Simulation summary

Pt5Se9Te (P1), Bi(Pt) (site 5 of 5), substitution level 1/10
functional: HSE06
remark: doubtful: it includes the strain energy of another functional's geometry
substitution energy E_sub: 1.76 eV

Ti3ZnN (P63/mmc), As(N), substitution level 1/6
functional: SevenNet-l3i5 (machine-learned potential)
substitution energy E_sub: 2.66 eV

CaAgRhH6 (F-43m), Ni(Rh), substitution level 1/4
functional: r²SCAN
substitution energy E_sub: 2.13 eV

Pt3Cu2 (P-3m1), Li(Cu), substitution level 1/14
functional: PET-OMat-S (machine-learned potential)
substitution energy E_sub: -0.98 eV

Pd5Sn (R32), Au(Pd) (next to 10 Pd and 2 Sn), substitution level 1/20
functional: HSE06
substitution energy E_sub: 0.15 eV

LaSc2Ni (P4/mmm), Co substituting for Ni, 1 in 8
functional: AM05
remark: doubtful: it includes the strain energy of another functional's geometry
substitution energy E_sub: 0.23 eV

CdZnO2 (P2), Al(Zn) (site 2 of 2), substitution level 1/6
functional: PET-OMAD-S+D3(BJ) (machine-learned potential)
substitution energy E_sub: -3.76 eV

A15 Nb3Ir, Li(Ir), substitution level 1/8
functional: r2SCAN+SOC
substitution energy E_sub: 3.66 eV

Ba3Ru2NiO9 (P-3m1), Mn(Ru), substitution level 1/4
functional: HSE06
remark: not the ground state
substitution energy E_sub: -0.16 eV

Cd5ZnS4Se2 (P1), Br(S) (site 1 of 4), substitution level 1/8
functional: PET-OMat-S (machine-learned potential)
substitution energy E_sub: 0.39 eV

CdZnSSe (Pmn21), Cl(Se), substitution level 1/8
functional: r²SCAN
substitution energy E_sub: 1.10 eV

SrMg5Y4 (P4/mmm), Hf substituting for Y (next to 8 Mg and 6 Y), 1 in 16
functional: r2SCAN+SOC
remark: doubtful: it includes the strain energy of another functional's geometry
substitution energy E_sub: 1.06 eV